First-principles data

formula & system & theory & remark & quadrupole coupling C_Q of ⁶⁷Zn [MHz] \\
\hline
a-InZnO (In:Zn = 1:2) & Zn atom (bonded to 4 O; 3.16 Å from the defect) at an O vacancy (charge +2; the missing O was bonded to 2 In and 2 Zn; nearest metals Zn at 2.3 Å, Zn at 2.3 Å, In at 2.7 Å, In at 3.0 Å and Zn at 3.0 Å) & HSE06 on r2SCAN geometries & such values missed their lab check; a learned potential made the glass & 21.0 \\
a-InZnO (In:Zn = 1:5) & Zn atom (bonded to 4 O; 2.74 Å from the defect) at an O vacancy holding one H (charge +1; as H on metal; the missing O was bonded to 2 In and 2 Zn; nearest metals Zn at 1.9 Å, In at 2.2 Å, In at 2.4 Å, Zn at 2.7 Å and Zn at 3.6 Å) & LAK on r2SCAN geometries & such values missed their lab check; a learned potential made the glass & -25.3 \\
amorphous In-Ga-Zn-O (In:Ga:Zn = 2:1:3) & Zn atom (bonded to 5 O; 2.98 Å from the defect) at interstitial H (charge -1; as H on metal; nearest metals Zn at 1.7 Å, Ga at 1.8 Å, In at 2.6 Å, Ga at 3.0 Å and Zn at 3.0 Å) & HSE06 on r2SCAN geometries & such values missed their lab check; a learned potential made the glass; usually not the lowest form at this charge & 12.1 \\
amorphous In-Ga-Zn-O (In:Ga:Zn = 5:1:6) & Zn atom (bonded to 4 O; 3.73 Å from the defect) at an O vacancy (charge 0; the missing O was bonded to 2 In and 2 Zn; nearest metals In at 1.8 Å, In at 1.9 Å, Zn at 2.0 Å, Zn at 2.6 Å and Ga at 3.7 Å) & HSE06 on r2SCAN geometries & such values missed their lab check; a learned potential made the glass & 18.3 \\